Simulation summary

Compound, Symmetry, System, Functional, Result
Sr2P2S6, P21/c, -, r2SCAN, "single-axis rms displacement u_rms (Sr, 0 K) 0.048 Å; single-axis rms displacement u_rms (P, 0 K) 0.047 Å; single-axis rms displacement u_rms (S, 0 K) 0.057 Å"
Gd2GeO5, C2/c, at 300 K, r2SCAN, frequency at 50% cumulative lattice thermal conductivity for 100 nm grains 52 cm-1; frequency at 90% cumulative lattice thermal conductivity for 100 nm grains 197 cm-1